Calculated properties

## amorphous indium gallium zinc oxide with an atomic ratio of In:Ga:Zn = 10:1:1, In atom (bonded to 5 O; 3.57 Å from the defect) at interstitial H (charge +1; as a hydroxyl; nearest metals In at 2.5 Å, In at 2.6 Å, In at 2.6 Å, In at 2.8 Å and In at 3.1 Å)
HSE06 on r2SCAN geometries results
remark: such values missed their lab check, which had only other elements; a learned potential made the glass; includes a lasting rearrangement of the glass
C_Q(¹¹⁵In): 181 MHz

## uncovered GaAs (110) crystal face, etch step *GaBr + HBr(g) → *GaBr-Br + H (on 1 As), where Br is shared with Ga (HBr splitting its H-Br bond; once the site has reacted with 1 HBr), simulation box with 1.35 nm² in-plane area
r2SCAN+rVV10 results
product Ga-Br bond length (new bond): 2.50 Å

## hydroxylated β-Ga2O3(010) with a terminal-OH coverage of 5.8 per nm² and a bridging-OH coverage of 5.8 per nm², reaction O-H* + AlMe3 → O-AlMe2* + CH4 (first ligand exchange), slab model with a 1.37 nm² lateral cell
RPBE//r2SCAN+rVV10 results
remark: not checked against measurements
energy of adsorption before reaction, with negative values for bound states: -0.27 eV
E_rxn (separated products vs. separated reactants): -1.91 eV
reaction energy at the most stable site found, from separated reactants to separated products: -2.14 eV
ΔE_rxn from the separated reactants to the adsorbed products, prior to desorption: -1.72 eV
desorption energy of the gaseous product: -0.19 eV

## SnSSe-over-HfSe2 heterostructure (Se-Sn-S upward) with a top-layer displacement of 7/12 along the long cell diagonal relative to AbC CbA stacking, strain-matched to a common lattice, stacking letters run upward with anion sites capitalized, AbC AcB falls at 1/3
r2SCAN+rVV10 results
remark: not checked against measurements
total energy minus that of the AbC AcB-stacked structure: 17.22 meV per unit cell
d_int (distance between the layers' facing atomic planes): 3.278 Å
electrostatic potential offset between vacuum plateaus (top minus bottom): -327.2 mV

## polar Pca2₁ HfO2 with cation-site fractions of 6.25% Mg and 12.5% Nb, 0 GPa, Hf26Nb4Mg2O64 quasirandom supercell, single configuration
HSE06 on r2SCAN+rVV10 geometries results
remark: not checked against measurements
theoretical energy band gap (counting any defect levels): 4.3 eV

## α-cristobalite SiO2(101) with 4.9 single silanols per nm², band of the O-H stretch of weakly hydrogen-bonded OH bonded to Si (the lower in wavenumber of 2 such; one mode per cell) at the reacting site before the step O-H* + Hf(NEt2)4 → O-Hf(NEt2)3* + HNEt2, 1.6 nm² cell
GGA-PBEsol results
remark: not checked against measurements
IR intensity per cell with the field normal to the surface: 15 km/mol

## aqueous H2O2 oxidation, with NH3 participating, of the Ge–Si bond in a cluster mimicking SiGe (Ge(SiH3)3-SiH3), multi-step oxidation pathway, 3 extra explicit waters, 1 mol L⁻¹ pre-associated etchant
PBE0-D3(BJ)/SMD//B3LYP-D4 results
remark: this method missed its lab check; ωB97M-V's barriers for Ge and SiGe are far above those from measured etch rates
Gibbs free energy of activation ΔG‡ at 25 °C for the greatest climb from the reactants or any previously reached minimum: 67.1 kJ mol⁻¹
log10(k_Eyring/s⁻¹) per bond at 25 °C with 1 mol/L pre-associated etchant: 1.0

## amorphous indium gallium zinc oxide with an atomic ratio of In:Ga:Zn = 3:2:1, Zn atom (neighbours O at 1.93, 1.95, 2.00 and 2.02 Å; nearest metal Ga at 3.14 Å), quenched structure 7, no defects
r2SCAN meta-GGA results
remark: not checked against measurements; a learned potential made the glass
initial-state contribution to the Zn 1s binding energy shift from the average over Zn atoms in the defect-free film: 0.29 eV

## abstraction Ti(CH3)Cl3(g) + H(g) → Ti(CH2)Cl3(g) + H2(g)
ωB97M-V//ωB97X-D3(BJ) results
Eckart tunnelling correction κ for the highest-energy TS at 100 °C: 4.5
Eckart tunnelling correction κ for the highest-energy TS at 200 °C: 2.5
Eckart tunnelling correction κ for the highest-energy TS at 300 °C: 1.9
Eckart tunnelling correction κ for the highest-energy TS at 400 °C: 1.6

## gaseous Cr(CO)4(OH2), name: aquatetracarbonylchromium
ωB97M-V//ωB97X-D3(BJ) results
Cr-centred 3d character of the orbital holding the additional electron in the structurally relaxed anion: 39 %
C-centred 2p character of the orbital holding the additional electron in the structurally relaxed anion: 34 %
O-centred 2p character of the orbital holding the additional electron in the structurally relaxed anion: 15 %
weight of the relaxed anion's excess-electron orbital outside the span of the occupied free-atom shells: 6 %
r_rms of the extra electron's orbital in the relaxed anion: 1.9 Å

## the aqueous cleavage of the Si-O bond of Si(OSiH3)F2-OSiH3 (a cluster model of SiO2) by HF2⁻, 4 further explicit waters, etchant at 1 mol/L, associative path
r2SCAN-D4/SMD//B3LYP-D4 results
remark: this method missed its lab check; in ωB97M-V/SMD it lies below a neighboring minimum, so is no barrier from that side
free energy of the Si–F bond-forming transition state TS1 relative to the isolated reactants at 25 °C: 20.7 kJ mol⁻¹
relative Gibbs energy of the third transition state (hydrogen transfer, 25 °C, separated reactants = 0): -18.4 kJ mol⁻¹

## fully passivated Si(100)-2×1 with one NH2 on each dimer atom along one side of the row and one H on each along the other, band of the bend of SiH bonded to three Si (8 modes per cell), computational cell 1.2 nm² in area
GGA-PBEsol results
remark: not checked against measurements
IR intensity per cell with the field normal to the surface: 1.0 km/mol